{"formula": "Hf5PtZn4", "sg": "#123", "xc": "r2SCAN+SOC", "density of states N(E) averaged over approximately EF ± 0.4 eV [states/eV per atom]": 0.515}
{"formula": "HfZrSeTe3", "sg": "#8", "case": "As substituting for Te (site 2 of 3), 1 of 18 replaced", "xc": "HSEsol", "density of states N(E) averaged over approximately EF ± 0.4 eV [states/eV per atom]": 0.135}
{"formula": "Pt8Au", "sg": "#139", "case": "Ga substituting for Pt (next to 1 Au and 11 Pt), 1 of 24 replaced", "xc": "DFT (r2SCAN)", "density of states N(E) averaged over approximately EF ± 0.4 eV [states/eV per atom]": 1.239}
{"formula": "CaAgAl6", "sg": "#123", "xc": "hybrid DFT (HSE06)", "density of states N(E) averaged over approximately EF ± 0.4 eV [states/eV per atom]": 0.213}
{"formula": "ScNiP", "sg": "#62", "xc": "vdW-DF3-opt2", "density of states N(E) averaged over approximately EF ± 0.4 eV [states/eV per atom]": 0.281}
{"formula": "Co2ZrSi2", "sg": "#139", "case": "In substituting for Co, x_In = 25%", "xc": "hybrid DFT (HSE06)", "density of states N(E) averaged over approximately EF ± 0.4 eV [states/eV per atom]": 0.322}
{"formula": "anti-CdI2-type Ti2O", "sg": "#164", "case": "Mn substituting for Ti, 1 of 18 replaced", "xc": "r2SCAN+rVV10", "density of states N(E) averaged over approximately EF ± 0.4 eV [states/eV per atom]": 0.411, "DOS spin polarization near EF [%]": 17.20, "net spin magnetisation per cell [μB]": 3.735, "largest local magnetic moment (spin contribution) [μB]": 3.691}
{"formula": "4Ha-TaSe2", "case": "Ga substituting for Ta (site 1 of 3), x_Ga = 25%", "xc": "HSE06+D3(BJ)", "density of states N(E) averaged over approximately EF ± 0.4 eV [states/eV per atom]": 0.526}
{"formula": "RuPtNiAl3", "sg": "P4mm", "case": "Zn substituting for Pt, 1 in 4", "xc": "vdW-DF2", "density of states N(E) averaged over approximately EF ± 0.4 eV [states/eV per atom]": 0.343}
{"formula": "Mg2Pd5P2", "sg": "#123", "case": "Au substituting for Pd (14-fold site), 1 of 20 replaced", "xc": "r2SCAN-L", "density of states N(E) averaged over approximately EF ± 0.4 eV [states/eV per atom]": 0.233}
{"formula": "AuAl", "sg": "#62", "xc": "MS0", "remark": "doubtful: the cell's symmetry or starting geometry may have kept it from a lower structure", "density of states N(E) averaged over approximately EF ± 0.4 eV [states/eV per atom]": 0.229}
{"formula": "Sc3RuGa2Al3", "sg": "#157", "case": "Zn substituting for Ga, 1 of 6 replaced", "xc": "hybrid DFT (HSE06)", "density of states N(E) averaged over approximately EF ± 0.4 eV [states/eV per atom]": 0.451}
{"formula": "La2RhNiB2N2", "sg": "#115", "xc": "TM", "density of states N(E) averaged over approximately EF ± 0.4 eV [states/eV per atom]": 0.292}
{"formula": "MgPd2Ag", "sg": "#123", "case": "neutral vacancy on the Ag sublattice, supercell of 32 atoms", "xc": "DFT (PBEsol)", "density of states N(E) averaged over approximately EF ± 0.4 eV [states/eV per atom]": 0.387}
{"formula": "Ba2Ga3Sn", "sg": "#25", "case": "Sb substituting for Sn, 1 of 4 replaced", "xc": "DFT (PBEsol)", "density of states N(E) averaged over approximately EF ± 0.4 eV [states/eV per atom]": 0.499}
{"formula": "La2CuIn7", "sg": "#99", "case": "neutral vacancy on the In sublattice (site 2 of 5), supercell of 30 atoms", "xc": "DFT (PBEsol)", "density of states N(E) averaged over approximately EF ± 0.4 eV [states/eV per atom]": 0.411}